{"formula": "monoclinic Hg₂CdTe₃", "sg": "C2, No. 5", "case": "Cd_Hg[0] defect, (001) biaxial strain ε = -1.2% (indexed on the ordered crystal's axes), 24 atoms per cell", "xc": "DFT (PBE)", "mean outward displacement of first-shell atoms from the defect site [Å]": -0.009, "largest displacement of a host atom [Å]": 0.184}